* LaHAt2 (R3m): HSE06+D3 density ρ 7.276 g/cm3, mean NN distance 2.897 Å, cell parameter a 4.253 Å, length of lattice vector c 24.48 Å, average H-site bond length (3 nearest neighbors) 2.455 Å
* Pb$_5$SnZnSe$_7$ (R3m): GFN1-xTB (tight binding) cell volume per atom 25 Å3/atom